Computed values

crystal, system, functional, remark, result
an extra H atom in amorphous W2C, "in one cell, at the most stable site, with nearby atoms W 2.04, W 2.05, W 2.12, W 2.12, W 2.18 Å away", DFT (r2SCAN), a learned potential made the glass, H Bader charge -0.47 e; approximate V̄_H per atom 1.2 Å^3; largest single-atom displacement in the host matrix (species: W) 0.06 Å
a-In-Sn-Zn-O (In:Sn:Zn = 1:1:1) containing an H_i defect, "charge state 0, H–Zn bonds 1.75 and 1.76 Å, H–In bond 2.10 Å, shortest H–O distance 2.22 Å", DFT (r2SCAN), a learned potential made the glass, Bader charge on H -0.37 e
an O vacancy holding one H in amorphous In-Sb oxide (In:Sb = 5:1), "charge 0, with H bonded to In at 1.97 Å, In at 2.02 Å, and 2.54 Å from the nearest O", DFT (r2SCAN), a learned potential made the glass, Bader charge on H -0.48 e
an O vacancy holding one H in amorphous In-W oxide (In:W = 5:1), "charge 0, with H bonded to W at 1.92 Å, W at 1.95 Å, and 2.30 Å from the nearest O", DFT (r2SCAN), a learned potential made the glass, Bader charge on H -0.47 e
an extra H atom in amorphous Ti42C17N41, "in one cell, at the highest saddle of the easiest endless path, with nearby atoms C 1.11, Ti 1.81, C 1.85 Å away", DFT (r2SCAN), a learned potential made the glass, H Bader charge -0.08 e; approximate V̄_H per atom 8.2 Å^3; largest single-atom displacement in the host matrix (species: C) 0.34 Å
additional H atom in a-Ru72B28, "single cell, highest saddle point on the lowest-barrier percolation path, Ru neighbors at 1.69, 1.70 and 1.78 Å", DFT (r2SCAN), a learned potential made the glass, H Bader charge -0.20 e; approximate V̄_H per atom 3.6 Å^3; largest single-atom displacement in the host matrix (species: B) 0.32 Å
O vacancy capturing one H in amorphous Ga-Sn-O (Ga:Sn = 1:1), "q = 0, H–Ga = 1.60 Å, H–Sn = 2.16 Å, nearest O at 2.52 Å from H", DFT (r2SCAN), a learned potential made the glass, Bader charge on H -0.41 e